- elementary step HCOOH* → COOH* + H* on F-covered Mo(110) with 10.7 preadsorbed F atoms per nm², cell cross-section 1.12 nm^2: optB88-vdW//rev-vdW-DF2 (remark: the same calculation in rev-vdW-DF2 missed its lab check on clean surfaces' barriers; the layer has a lower arrangement that the search missed; the barrier may be too high, as the path starts above the reactants' lowest state; the layer rearranges into a higher form than its reference, and a lower one may exist) change in transition-state energy from the clean surface, with both energies relative to the gas 0.34 eV
- bond cleavage in Al(CH3)3* yielding Al(CH3)2* and CH3* on the Al-terminated θ-CuAl2(001) facet with a pre-existing Cl adlayer of 8.2 atoms per nm², cell cross-section 1.46 nm^2: rev-vdW-DF2 (remark: this method missed its lab check on clean surfaces' barriers; the surface itself rearranges; the layer rearranges into a higher form than its reference, and a lower one may exist; it binds differently on the clean surface) change in transition-state energy from the clean surface, with both energies relative to the gas 0.83 eV
- reaction H2* + Cl* → HCl* + H* on Ir(111) precovered with 5.8 I per nm², cell cross-section 1.03 nm^2: rev-vdW-DF2 (remark: this method missed its lab check on clean surfaces' barriers; it binds differently on the clean surface; the clean surface's value is doubtful) change in transition-state energy from the clean surface, with both energies relative to the gas 0.44 eV
- the reaction HCHO* → CH2* + O* on Ru(0001) precovered with 1.9 (EtCp) per nm², 1.59 nm² cell: r2SCAN+rVV10//rev-vdW-DF2 (remark: the same calculation in rev-vdW-DF2 missed its lab check on clean surfaces' barriers; the clean surface's cell may differ in width) change in transition-state energy from the clean surface, with both energies relative to the gas 0.16 eV
- reaction Si2H6* → 2 SiH3* on Si-terminated tetragonal MoSi2(112) precovered with 7.3 O per nm², cell cross-section 1.24 nm^2: r2SCAN+rVV10//rev-vdW-DF2 (remark: the same calculation in rev-vdW-DF2 missed its lab check on clean surfaces' barriers; the layer has a lower arrangement that the search missed; the surface itself rearranges; counts from the reactant's rearranged layer; may include a further rebuilding of the surface; DFT didn't follow the whole path) change in transition-state energy from the clean surface, with both energies relative to the gas -0.17 eV
- reaction SiH4* → SiH3* + H* on Si-terminated CoSi2(111) precovered with 3.6 CO per nm², cell cross-section 1.12 nm^2: r2SCAN+rVV10//rev-vdW-DF2 (remark: the same calculation in rev-vdW-DF2 missed its lab check on clean surfaces' barriers; the clean surface's value is doubtful) change in transition-state energy from the clean surface, with both energies relative to the gas 0.90 eV
- dissociation of adsorbed SiH into adsorbed H and Si on Rh(111) with 7.0 preadsorbed SiCl per nm², cell cross-section 1.01 nm^2: RPBE//rev-vdW-DF2 (remark: the barrier may be too high, as the path starts above the reactants' lowest state; the layer rearranges into a higher form than its reference, and a lower one may exist; the clean surface's value is doubtful) change in transition-state energy from the clean surface, with both energies relative to the gas 0.75 eV
- reaction Al(CH3)3* → Al(CH3)2* + CH3* on Al/Ni-terminated NiAl(110) precovered with 2.4 acac per nm², 1.64 nm² cell, acac: acetylacetonate: RPBE//rev-vdW-DF2 (remark: the clean surface's cell may differ in width) change in transition-state energy from the clean surface, with both energies relative to the gas 1.24 eV
- the reaction HCl* → Cl* + H* on Co/Si-terminated CoSi(100) precovered with 8.5 Cl per nm², 1.17 nm² cell: optB88-vdW//rev-vdW-DF2 (remark: the same calculation in rev-vdW-DF2 missed its lab check on clean surfaces' barriers; the surface itself rearranges; it binds differently on the clean surface) change in transition-state energy from the clean surface, with both energies relative to the gas 0.98 eV
- hydrogen transfer to the surface (Si3H8* → SiH3SiHSiH3* + H*) on Si-terminated C54-TiSi2(111) with an initial Cl adatom density of 10.3 nm⁻², cell cross-section 1.36 nm^2: r2SCAN+rVV10//rev-vdW-DF2 (remark: the same calculation in rev-vdW-DF2 missed its lab check on clean surfaces' barriers; the layer has a lower arrangement that the search missed; the surface itself rearranges; counts from the reactant's rearranged layer; the top may be too high, as its layer is in a higher form than the reactant's; may include a further rebuilding of the surface; the clean surface was searched harder than the layer; it binds differently on the clean surface; the clean surface's value is doubtful) change in transition-state energy from the clean surface, with both energies relative to the gas 2.65 eV